Within ωB97M-V//r2SCAN+rVV10, the reaction O-H* + Si3H8 → O-SiH(SiH3)2* + H2 on amorphous Al2O3 with 7.2 OH per 100 Å² of surface (1.11 nm² supercell) (remark: r2SCAN+rVV10 missed its lab check on barriers; a higher saddle may lie on the way; one patch of a glass that a learned potential made; other bonds change too; the slab has a lower form) is found to have a transition-state level, with the zero of energy at the separated reactants of 0.30 eV.